Calculated properties

With DFT-r2SCAN, we obtain for interstitial F in amorphous In-Ga oxide (In:Ga = 3:1) (at a site where it rests at charge -1 as a fluoride ion, with F bonded to In at 2.25 Å, In at 2.36 Å, In at 2.37 Å, Fermi level at the conduction band minimum, against ½F2) (remark: a learned potential made the glass; not checked against measurements; one site in one model) a formation energy (charge -1) of -2.83 eV.

Calculations on gaseous ZrOF2⁺ (doublet, cation of: difluorooxozirconium) with ωB97X-D3(BJ) yield a zero-point energy of 0.167 eV.

Calculations on an O atom (bonded to 2 In and 1 Ga; 3.25 Å from the defect) at an O vacancy (charge 0; the missing O was bonded to 2 In, 1 Ga and 1 Zn; nearest metals Ga at 1.4 Å, In at 2.0 Å, Zn at 2.5 Å, In at 2.7 Å and Zn at 3.2 Å) in a-InGaZnO4 with DFT-r2SCAN (remark: such values missed their lab check; a learned potential made the glass) yield a quadrupole coupling C_Q of ¹⁷O of 5.89 MHz and a field-gradient asymmetry η of 0.47.

Calculations on phosphorus-doped 4H-SiC (P6_3mc) with [P_C] = 3.8×10²⁰ cm⁻³ (0.781% of that sublattice) (periodic array of neutral dopants, site beside 4 Si (quasi-cubic), at the undoped r2SCAN lattice, site symmetry 3m, no spin-orbit coupling) with TASK on r²SCAN geometries (remark: not checked against measurements; another form is close in energy, and other methods may prefer it) yield a Fermi level above the conduction band edge of 0.232 eV.

Calculations on a near-interface Si dangling-bond defect (two Ge neighbors, one Si neighbor) in HfO2/SiO2/strained Si0.75Ge0.25(001) (lattice-matched in plane to Si) (0.6 Å into the Si0.75Ge0.25 from interface 4, the lower (001) face of Si0.75Ge0.25 against SiO2, total charge 0, reaction: Si-H + NH3 → Si-NH2 + H2) with r²SCAN+rVV10 (remark: one path at one site in one model; the bonds that change differ from those named; an end point may not be fully relaxed; not checked against measurements) yield an energy of the initial state relative to the neutral passivated site alone and NH3 in the gas of 0.27 eV.

With r²SCAN-D4//ωB97X-D3(BJ), we obtain for the gas-phase dissociative ionization e⁻ + BH2(OMe) → BH(OMe)⁺ + H + 2 e⁻ (remark: not checked against measurements) a thermochemical threshold energy at 0 K of 10.76 eV.

Calculations on an O atom (bonded to 2 In and 1 Ga; 2.93 Å from the defect) at an O vacancy (charge 0; the missing O was bonded to 1 In, 1 Ga and 1 Zn; nearest metals Ga at 1.5 Å, In at 1.9 Å, Zn at 2.5 Å, Ga at 3.4 Å and Zn at 3.5 Å) in amorphous In-Ga-Zn oxide (In:Ga:Zn = 2:1:1) with HSE06 on r²SCAN geometries (remark: such values missed their lab check; a learned potential made the glass) yield a quadrupole coupling C_Q of ¹⁷O of 5.17 MHz.

Calculations on atomic C adsorbed on Ru(0001) precovered with 11.8 O per nm² (1.02 nm² cell) with optB88-vdW//rev-vdW-DF2 (remark: the same calculation in rev-vdW-DF2 missed its lab check on clean surfaces) yield a formation energy (against CH4(g) and H2(g)) of 2.81 eV and a change in adsorption energy from the clean surface (positive if weaker) of 1.66 eV.

Calculations on a Cl atom (bonded to Ti, and to Mo of the surface; one of 2 alike) of intact adsorbed TiCl4 on bare Mo(110) (coverage 0.89 per nm²) with RPBE ΔSCF on r²SCAN+rVV10 geometries (remark: not checked against measurements; partly dissociated, with a bond stretched by over 18%; at best metastable, as a reacted form is lower) yield a core-level Cl 2p3/2 binding-energy shift (relative to Cl bonded to Ti in gaseous TiCl4, after adding the adsorbate-free surface's work function) of -2.54 eV.

Calculations on FeB-type titanium monoboride ((001) top surface, current in that plane and perpendicular to [010], single crystal with fully diffuse surfaces) with r²SCAN + a Boltzmann size-effect model (remark: not checked against measurements; its bulk resistivity comes from a calculation that missed its lab check) yield a thin-film resistivity at 295 K (5 nm thick) of 42.9 μΩ cm, a thin-film resistivity at 295 K (10 nm thick) of 34.3 μΩ cm and a thin-film resistivity at 295 K (20 nm thick) of 29.9 μΩ cm.

With r²SCAN-D4/SMD//B3LYP-D4, we obtain for the H3PO4-assisted hydrolysis of the Si–Si bond in the silicon cluster model SiH(SiH3)2-SiH3 in aqueous solution (3 further explicit waters, etchant at 1 mol/L, associative path) (remark: this method missed its lab check) a Gibbs energy of the reactant complex relative to the separated reactants (25 °C) of 28.8 kJ/mol, a Gibbs energy of the intermediate relative to the separated reactants (adduct, 25 °C) of 136.5 kJ/mol, a Gibbs energy of the second transition state relative to the separated reactants (Si-Si breaks and H transfer, 25 °C) of 158.9 kJ/mol and a Gibbs energy of the product complex relative to the separated reactants (25 °C) of -17.6 kJ/mol.

With r²SCAN+rVV10//rev-vdW-DF2, we obtain for the surface step cyclo[CH2CH2CH2CH2CH2]* → cyclo[CH2CH2CH2CH2CH]* + H* on the Si-terminated C54-TiSi2(111) surface (remark: not checked against measurements) a reaction energy (each species adsorbed separately) of 0.01 eV.